DFT results

crystal & case & functional & remark & effective coordination number of Nd & mean bond length of Nd [Å] & effective coordination number of Hf & mean bond length of Hf [Å] & effective coordination number of O & mean bond length of O [Å] \\
\hline
polar Pca2₁ HfO$_{2}$ containing Nd on 12.5% of cation sites together with compensating O-site vacancies on 3.12% of O sites & stress-free, one quasi-random Hf28Nd4O62 cell & r²SCAN+rVV10 & the polar phase is strongly distorted & 7.2 & 2.383 & 6.5 & 2.129 & 3.3 & 2.145 \\